First-principles data

A neutral Mg-on-Zn antisite (site 2 of 4) in Zn8ScMg3 [P3m1] (36-atom simulation cell) was studied in r2SCAN, where its mean outward NN displacement Δr around the defect equals 0.052 Å and its maximum change in position of a host atom equals 0.075 Å.
Y2PTe [R-3m] was studied in LDA, where its D(E) averaged from about 0.4 eV below to about 0.4 eV above E_F equals 0.363 states/eV per atom.
Neutral interstitial Nb in NbTaN [P-3m1] (24-atom simulation cell) was studied in OFR2, where its D(E) averaged from about 0.4 eV below to about 0.4 eV above E_F equals 0.498 states/eV per atom.
Substitutional Ga on the Al site (7-fold site) in Al5Zn2Sr [Immm] (1 out of 20) was studied in optB88-vdW (remark: doubtful: it includes the strain energy of another functional's geometry), where its substitution energy E_sub equals -0.01 eV.
A neutral Si-site vacancy (site 6 of 9) in GeSi9C2 [Pmm2] (supercell size: 48 atoms, reference: pure elements) was studied in HSE06 (remark: doubtful: it includes the strain energy of another functional's geometry), where its defect formation enthalpy ΔH_f equals 2.45 eV.
Within BEEF-vdW, a neutral Hf-on-Ta antisite (site 2 of 3) in HfTa5C6 [P4/mmm] (48-atom cell) is found to have a D(E) averaged from about 0.4 eV below to about 0.4 eV above E_F of 0.295 states/eV per atom.
CoRh [P3m1] was studied in r2SCAN, where its D(E) averaged from about 0.4 eV below to about 0.4 eV above E_F equals 1.051 states/eV per atom, its spin polarization ratio near the Fermi energy equals -28.17 % and its largest single-site spin moment (m_max) equals 2.163 Bohr magnetons.
Within LDA, Fe4ScAs2(100) [P42/mnm] (film 3.5 angstroms in thickness) is found to have a net spin moment of 1.22 μB per atom.
Within HISS, NiTaSi(10-10) [P-62m] (film 15.9 angstroms in thickness) is found to have an electron work function of 3.71 eV.
Within r2SCAN, Zn4BeS5(100) [I-4m2] (film 3.7 angstroms in thickness) is found to have a computed smallest valence-to-conduction band gap at the same k-point of 3.463 eV.
Within HSE06, substitutional S on the O site (site 3 of 4) in W2YLiO8 [P2/c] (6.25% S substitution) is found to have a computed maximum bandgap in the neighbourhood of the Fermi energy of 3.412 eV and a computed ε(lowest unoccupied) − ε(highest occupied) of 3.412 eV.
Within MACE-MPA-0 (machine-learned potential), Ni2RhNb(001) [Pmmn] (film 9.2 angstroms in thickness) is found to have a surface energy per unit area of 2.49 J/m2.